First-principles data

TcF3 (R-3c) | r²SCAN | calculated density 4.94 g/cm^3 | signed distance to the hull of all other phases (positive above) 45 meV per atom | DOS at EF 0.24 per eV per atom